Simulation summary

Calculations on NbWPt14 [P4/mmm] with r2SCAN yield a states at Fermi level with spin-orbit coupling of 0.83 per eV per atom and a cohesive energy with spin-orbit coupling of 5.65 eV/atom.
Calculations on SrCa3Si4 [Pmm2] with r2SCAN yield a wavelength (dip in reflectance) of 420 nm and a reflectance (dip in reflectance) of 38 %.
With r2SCAN, we obtain for Zr2ScN3 [P-3m1, #164] an interband ε2 (0.5 eV) of 1.6, an interband ε2 (0.75 eV) of 54, an interband ε2 (1 eV) of 15, an interband ε2 (1.25 eV) of 6.4, an interband ε2 (1.5 eV) of 3.4 and an interband ε2 (2 eV) of 1.3.
With r2SCAN, we obtain for InRh3Mg2 [Cmmm, #65] a states at the Fermi level per eV per atom of its element (Rh 4d) of 0.51, a states at the Fermi level per eV per atom of its element (In 5s) of 0.030 and a states at the Fermi level per eV per atom of its element (In 5p) of 0.26.
Calculations on Tl2Pd5Li [I4/mmm, #139] with r2SCAN yield a field gradient Vzz (Li) of -0.13 ×10²¹ V/m², a field gradient's asymmetry (Li) of 0.00, a quadrupole coupling size (Li) of 0.121 MHz, a highest NQR line (Li) of 0.061 MHz, a field gradient Vzz (Tl) of 8.67 ×10²¹ V/m² and a field gradient's asymmetry (Tl) of 0.10.
Calculations on GaCuI2Br2 [C2, #5] with r2SCAN yield a r2SCAN gap without the coupling of 2.07 eV.
Calculations on Bi2Ta3S6 [P63/mcm] with r2SCAN yield a band centre from the Fermi level (filled shells, S 3p) of -3.89 eV.
Calculations on β-SbBr3 with r2SCAN+rVV10 yield a mean Bader charge (Sb) of 1.40 e and a mean Bader charge (Br) of -0.47 e.
Calculations on Au3CuLa4 [Pmm2, #25] with r2SCAN yield a bulk modulus of 65 GPa.
Calculations on SnRh2BaAs [I4mm, #107] with r2SCAN yield an electrons per atom (filled shells, Sn 5p) of 3.0, a band centre from the Fermi level (filled shells, Sn 5p) of -2.86 eV, an electrons per atom (filled shells, As 4s) of 1.7, a band centre from the Fermi level (filled shells, As 4s) of -11.94 eV, an electrons per atom (filled shells, As 4p) of 3.8 and a band centre from the Fermi level (filled shells, As 4p) of -4.21 eV.
With HSE06, we obtain for AlGaS3 [C2/m, #12] a calculated band gap of 2.9 eV.
With r2SCAN, we obtain for Au4RhMg2 [I4/mmm, #139] an interband ε2 (3 eV) of 13 and an interband ε2 (5 eV) of 4.8.
Calculations on Fe3CaN3 [P21/m, #11] with r2SCAN yield an electron mass (along b) of 3.2 m_e, an electron mass (along [101]) of 3.8 m_e and an electron mass (along [10−1]) of 12 m_e.
With r2SCAN+rVV10, we obtain for C5H5Cl2CuNO [P21/c, #14] a volume of 12 Å³/atom.
With r2SCAN+U, we obtain for RaY2Mn2O7 [I4/mmm] a sizes of spin moments (with spin-orbit coupling, Mn) of 3.48 μB and a net spin moment (with spin-orbit coupling) of 8.00 μB per formula unit.
With r2SCAN, we obtain for W2Sc2Si2C [C2/m, #12] an absorption of a small sphere in water (400 to 700 nm) of 13 μm²/μm³ and an absorption of a small sphere in water (700 to 1350 nm) of 5.3 μm²/μm³.
Calculations on NpSrKBr6 [P-31c, #163] with r2SCAN+rVV10 yield a nearest neighbours (Np–Br) of 2.90 Å, a nearest neighbours (Sr–Br) of 3.03 Å and a nearest neighbours (K–Br) of 3.25 Å.
Calculations on C26H24Cl6N2O2Pt [P-1, #2] with r2SCAN+rVV10 yield a calculated band gap of 2.1 eV.
With r2SCAN, we obtain for AlPt2CaSi [I-4m2, #119] a width of hyperbolic range of 0.00 eV and a mean interband ε2 from 800 to 2500 nm of 37.
With r2SCAN+rVV10, we obtain for La4SbTe2S [P2/m, #10] an elastic constant (C11) of 108 GPa, an elastic constant (C12) of 33.4 GPa, an elastic constant (C13) of 51.2 GPa, an elastic constant (C22) of 106 GPa, an elastic constant (C23) of 50.4 GPa and an elastic constant (C33) of 90.0 GPa.
Calculations on C4H8Cl4O2Te [Cmcm, #63] with r2SCAN+rVV10 yield an electrons per atom (filled shells, Te 5s) of 1.9, a band centre from the valence band top (filled shells, Te 5s) of -10.88 eV, an electrons per atom (filled shells, Te 5p) of 2.1, a band centre from the valence band top (filled shells, Te 5p) of -4.70 eV, an electrons per atom (filled shells, Cl 3p) of 5.4 and a band centre from the valence band top (filled shells, Cl 3p) of -2.10 eV.
With r2SCAN+U, we obtain for MnCr(PO4)2 [P1] an energy above hull of 79 meV/atom and a density of 3.53 g/cm³.
Calculations on TaNb6Mo2 [C2/m] with r2SCAN yield an elastic constant (C11) of 279 GPa, an elastic constant (C12) of 143 GPa, an elastic constant (C13) of 157 GPa, an elastic constant (C22) of 299 GPa, an elastic constant (C23) of 156 GPa and an elastic constant (C33) of 270 GPa.
Calculations on Mn7Zr4Ge6 [Im-3m, #229] with r2SCAN yield a states at the Fermi level of 0.57 per eV per atom.
With r2SCAN+rVV10, we obtain for BiSnZn2Ba [P4/nmm, #129] an electrons per atom (filled shells, Ba 5p) of 6.0, a band centre from the Fermi level (filled shells, Ba 5p) of -14.24 eV, an electrons per atom (filled shells, Zn 3d) of 10, a band centre from the Fermi level (filled shells, Zn 3d) of -7.76 eV, an electrons per atom (filled shells, Sn 5s) of 1.7 and a band centre from the Fermi level (filled shells, Sn 5s) of -7.67 eV.
Calculations on Mg3Pd2AgIn3 [P-62m] with r2SCAN yield a quadrupole coupling size (In) of 196 MHz and a highest NQR line (In) of 32.6 MHz.
With r2SCAN, we obtain for Sc6Ge2BiTe3 [C2/m, #12] an electrons per atom (filled shells, Te 5p) of 4.7 and a band centre from the Fermi level (filled shells, Te 5p) of -3.90 eV.
With r2SCAN, we obtain for GaPt9La2 [Cmmm, #65] a states at Fermi level with spin-orbit coupling of 0.52 per eV per atom.
With r2SCAN, we obtain for Zn2Ni5GeB2 [P4/mbm, #127] a volume of 10 Å³/atom.
With r2SCAN, we obtain for Sr2Ag3Zn4Sn [P-4m2] an electrons per atom (filled shells, Sn 5p) of 3.9 and a band centre from the Fermi level (filled shells, Sn 5p) of -2.68 eV.
With r2SCAN, we obtain for Ba3In2GeSi [Imm2] a field gradient Vzz (Ge) of -5.22 ×10²¹ V/m², a field gradient's asymmetry (Ge) of 0.61, a quadrupole coupling size (Ge) of 24.7 MHz, a highest NQR line (Ge) of 3.99 MHz, a field gradient Vzz (Si) of -1.90 ×10²¹ V/m² and a field gradient's asymmetry (Si) of 0.85.
With r2SCAN+rVV10, we obtain for Bi3Ba6As [P21/c, #14] a field gradient Vzz (As) of 4.21 ×10²¹ V/m², a field gradient's asymmetry (As) of 0.45, a quadrupole coupling size (As) of 31.7 MHz and a highest NQR line (As) of 16.4 MHz.